Computed values

With BEEF-vdW on rescaled rev-vdW-DF2 geometries, we obtain for the N_Ti defect 5.1 Å beneath the Si/Ti-terminated (210) surface of TiSi (axes b < c < a, N relaxes off the site) (remark: the same calculation in rev-vdW-DF2 missed its lab check on pure metals) a substitutional impurity formation energy (μ_N set by gaseous NH3 minus 3/2 H2, μ_Ti by bulk solid Ti) of 4.08 eV.
With HSE06 hybrid DFT, we obtain for H interstitial near the amorphous Al2O3/amorphous SiO2 interface (site in a-Al2O3 at 4.9 Å from interface no. 2, bound to 1 O in the +1 state and to 2 Al in the -1 state) (remark: one site in one model; a metastable level; includes a wider rearrangement of the stack; the H stays a proton, with its electrons on the stack's own atoms; not converged with the cell's size; this method missed its lab check) a (0/-1) charge transition level above the VBM of amorphous Al2O3 of 2.06 eV, an E_C − E_t (0/-1, a-Al2O3) of 3.37 eV, a (0/-1) charge transition level above the VBM of amorphous SiO2 of 2.55 eV and an E_C − E_t (0/-1, a-SiO2) of 4.92 eV.
With DFT-LDA, we obtain for antipolar orthorhombic (Pbca) ZrO2 (clamped to the polar phase's (001) plane at +3% biaxial strain, in its own lowest orientation) (remark: not checked against measurements) a shortest edge length of the pseudo-cubic unit cell of 4.856 Å, a pseudocubic lattice parameter b_pc, with a_pc ≤ b_pc ≤ c_pc of 5.167 Å and a length of the longest pseudocubic cell edge of 5.370 Å.
With LC-ωPBE-D3(BJ)/SMD//B3LYP-D4, we obtain for ethylenediamine-assisted hydrolysis of the Si–N bond in the silicon nitride cluster model Si(NH2)3-N(SiH3)2 in aqueous solution (microsolvated by 3 additional waters, etchant at 1 mol L⁻¹, second alternative to the lowest-energy path found, associative mechanism) (remark: this method missed its lab check; ωB97M-V's Si-N barriers are far below those from measured etch rates) a ΔG‡ at 25 °C (maximum rise in G from the reactants or any prior minimum) of 93.2 kJ/mol.
Calculations on Mn_Zr in free-standing monolayer 1T-ZrS2 with r2SCAN+rVV10 with spin–orbit coupling (remark: one charge is never the lowest in HSE06 (negative U); such values missed their lab check) yield a (2+/1+) thermodynamic transition level above the valence band edge of 0.28 eV, a (2+/1+) thermodynamic transition level below the conduction band edge of 1.22 eV, a (+2/+1) charge transition level relative to the vacuum level of -6.48 eV, a (1+/0) thermodynamic transition level above the valence band edge of -0.88 eV, a (1+/0) thermodynamic transition level below the conduction band edge of 2.38 eV and a (+1/0) charge transition level relative to the vacuum level of -7.64 eV.
With r2SCAN meta-GGA, we obtain for ruthenium monoaluminide (Pm-3m) (shear plane (110), shear direction [001], constant isotropic confining pressure 8 GPa, all other stresses relaxed, stress and strain zeroed after pressurization) (remark: run without spin, though a magnetic state lies lower at the highest stress; past the first instability in r2SCAN) a separation of the ruthenium–aluminum neighbours most extended by the load when sheared to 21% strain of 2.895 Å, a separation of the ruthenium–aluminum neighbours most extended by the load when sheared to 24.5% strain of 2.962 Å, a separation of the ruthenium–aluminum neighbours most extended by the load when sheared to 28% strain of 3.029 Å and a separation of the ruthenium–aluminum neighbours most extended by the load when sheared to 31.5% strain of 3.095 Å.
With CCSD(T)//ωB97X-D3(BJ), we obtain for the gas-phase dissociative electron attachment e⁻ + SnMe2I → SnMe2⁻ + I (remark: not checked against measurements) an E_th (thermochemical, 0 K) of 0.99 eV.
Calculations on the CF2 adsorption complex on clean Al(111) (coverage 0.91 per nm², reacted: split into CF (on Al) and F (on Al), 1 C-F bond opened) with vdW-DF2 (remark: the same calculation in r2SCAN+rVV10 missed its lab check; the product may have another structure in this method; other products may be lower) yield a reactive adsorption energy relative to the gas-phase molecule (negative = exothermic) of -3.97 eV.
Calculations on the aqueous conversion of [Ti(H2NSO3)(OH)3(H2O)2] (distorted octahedral, singlet, ligand bound by 1 amide N) to [Ti(H2NSO3)(OH)3(H2O)2] (octahedral, singlet, ligand bound by 1 sulfuryl O) (ligand, in any protonation state: sulfamate) with ωB97M-V/SMD//B3LYP-D4 with no outer waters (remark: not checked against measurements) yield a Gibbs energy change under standard-state conditions at 25 °C of -10.7 kJ/mol.
With rev-vdW-DF2, we obtain for atomic H adsorbed on Ir(111) precovered with 2.5 (MeCp) per nm² (periodic surface cell of 1.61 square nanometres) (remark: this method missed its lab check on clean surfaces; the clean surface's cell may differ in width) a ΔE_ads relative to the clean surface (positive = weaker adsorption) of 0.06 eV.
Calculations on wurtzite-type GaN with indium substituted on 8.33% of the cation sites ((0001) film, +1% biaxial strain, one Ga44In4N48 SQS) with DFT (PBEsol) (remark: not checked against measurements) yield an open-circuit LA velocity along c, v_L^D of 7.56 km/s.
With r2SCAN with semicore states, we obtain for a Zn atom (bonded to 4 O at 1.94 to 2.05 Å) in amorphous indium gallium zinc oxide with an atomic ratio of In:Ga:Zn = 1:3:2 (defect-free, melt-quenched sample 3) (remark: such values missed their lab check; a learned potential made the glass) a C_Q (e²qQ/h) of ⁶⁷Zn of 14.5 MHz.
Calculations on a Na_Ga center in beta-gallia (C2/m) (Wyckoff position 4i, 6-fold coordinated by O, average bond length 1.99 Å) with DD-RSH-CAM (remark: a charge may not be stable; the host's gap may be too wide) yield a (3+/2+) thermodynamic transition level above the valence band edge of 1.58 eV, a (3+/2+) thermodynamic transition level below the conduction band edge of 4.16 eV, a (2+/1+) thermodynamic transition level above the valence band edge of 1.59 eV and a (2+/1+) thermodynamic transition level below the conduction band edge of 4.15 eV.
Calculations on gaseous Sn(C12H26N2) (C12H26N2 has SMILES CC([N-]C(C)(C)C)C(C)[N-]C(C)(C)C) (from the crystal with space group P21/c, 8 formula units per primitive cell) with rev-vdW-DF2 yield a total dipole moment of 0.35 D and a mean Sn-N bond length of 2.075 Å.
Calculations on a F_i center in metallic silver (Fm-3m) (F2 partial pressure of 1 bar, provided no compound precipitates) with RPBE on rescaled r2SCAN geometries (remark: not checked against measurements; beyond the dilute limit, so only a formal value) yield a common logarithm of the equilibrium F-to-host atom ratio in solid solution at 100 °C of 7.0, a common logarithm of the equilibrium F-to-host atom ratio in solid solution at 400 °C of 2.1 and a common logarithm of the equilibrium F-to-host atom ratio in solid solution at 800 °C of -0.1.
With rev-vdW-DF2, we obtain for the reaction MoCl2* → MoCl* + Cl* on Mo(110) precovered with 6.2 I per nm² (1.12 nm² cell) a Mo-Cl separation at the saddle point for the dissociating bond of 3.02 Å, an imaginary frequency of the transition state (magnitude, rigid slab) of 36 cm-1, a Bader charge on the adsorbate in the transition state (net) of -0.47 e and a ΔZPE‡ (forward) of -0.01 eV.